ordered Y₃Sc₀.₅Ga₀.₅N₄ in P2/m, No. 10
functional: WC
remark: doubtful: the gap is so narrow that the bands may be inverted
mean electron effective mass: 0.18 m_e

h-BN, +1.5% uniaxial deformation along [11̄00], cell otherwise fixed
functional: rev-vdW-DF2
mean electron effective mass: 0.52 m_e

scandium fluoride ScF₃ in P6₃/mmc, No. 194, with the lattice vectors of YF₃
functional: PBEsol
remark: doubtful
mean electron effective mass: 4.09 m_e

Ca₆SO₂Cl₆ in P3̄1m, No. 162
functional: LDA
mean electron effective mass: 0.82 m_e

InGa7Se5S3 in P3m1, at 4.5 GPa
functional: GLLB-SC
mean electron effective mass: 0.51 m_e

UCdO4 in R-3m, +4.5% biaxial strain in the (0001) plane
functional: PBEsol+D3(BJ)
remark: doubtful
mean electron effective mass: 4.12 m_e

strontium zirconium nitride SrZrN₂ in I4̄2d, No. 122, at a pressure of 6 GPa
functional: PBEsol
mean electron effective mass: 0.70 m_e

C16H6F4N2O2 in P21/c, at 6 GPa
functional: HISS
remark: doubtful
mean electron effective mass: 2.19 m_e

indium oxide In₂O₃ in Cmc2₁, No. 36
functional: HSEsol
mean electron effective mass: 0.30 m_e
expt.: In2O3 (cubic, Ia-3): electron mass = 0.3 m_e

Ga₂Si₂S₅O in Cm, No. 8
functional: PBEsol
mean electron effective mass: 0.53 m_e

C₅H₁₁NO₂ in P2₁/c, No. 14, at a pressure of 4 GPa
functional: r2SCAN+D3(BJ)-ATM
remark: doubtful
mean electron effective mass: 3.45 m_e

C₅H₁₀N₂Te₂ in C2/c, No. 15, at a pressure of 6 GPa
functional: r2SCAN+D3(BJ)
mean electron effective mass: 1.01 m_e

cesium niobium oxide Cs₃NbO₄ in Imm2, No. 44, (001)-plane biaxial strain: -1.5%
functional: HSE06
mean electron effective mass: 0.54 m_e

CaSnO3 in R-3, +2.25% shear strain between [0001] and [1-100]
functional: HSE06
mean electron effective mass: 0.38 m_e

scandium yttrium gallium nitride Sc₂Y₂GaN₅ in R3̄m, No. 166
functional: PBEsol
remark: doubtful: the gap is so narrow that the bands may be inverted
mean electron effective mass: 0.25 m_e

LiRb₂AsF₆ in Fm3̄m, No. 225
functional: HSE06
remark: doubtful
mean electron effective mass: 1.38 m_e

Au₂RbPSe₄ in I222, No. 23
functional: r2SCAN
mean electron effective mass: 0.74 m_e

ordered W₀.₅Mo₀.₅O₃ in R3m, No. 160, (0001)-plane biaxial strain: -1.5%
functional: vdW-DF-C09
mean electron effective mass: 0.78 m_e

PbHg4SeTe4 in Imm2
functional: HISS+SOC
mean electron effective mass: 0.26 m_e

Al₄Ga₂P₃Sb₃ in P4̄m2, No. 115, (001)-plane biaxial strain: -2.4%
functional: PBEsol
mean electron effective mass: 0.27 m_e

GaAlP2 in R3m
functional: PBEsol
mean electron effective mass: 0.34 m_e

W3MoO12 in Pmmm
functional: vdW-DF
remark: doubtful: the gap is so narrow that the bands may be inverted
mean electron effective mass: 0.23 m_e

Li2HAsS4 in P1, on the lattice of Li2HPS4
functional: GAM
mean electron effective mass: 1.12 m_e

CsIO3 in R3m, -2.4% biaxial strain in the (0001) plane, other dimensions held
functional: r2SCAN
remark: doubtful: two programs disagree under PBEsol
mean electron effective mass: 0.56 m_e